Computed values

HSE06 run on VCrBr6, nanosheet finished: magnetic moment per atom = 0.62 μB/atom
PBE run on boron nitride (BN) (F-43m), (110) face, 9.0 Å thick finished: electron affinity (EA) = 4.33 eV [measured: BN (cubic, F-43m): electron affinity = -0.3 eV]
PBEsol run on PdNiGe2 (P2_1/m), (010) face, 5.2 Å thick finished: E_vac − EF = 4.51 eV
PBE+D3(BJ) run on ordered InP0.6As0.4 (I-4m2), (100) face, 4.2 Å thick finished: E_vac − E_VBM = 5.30 eV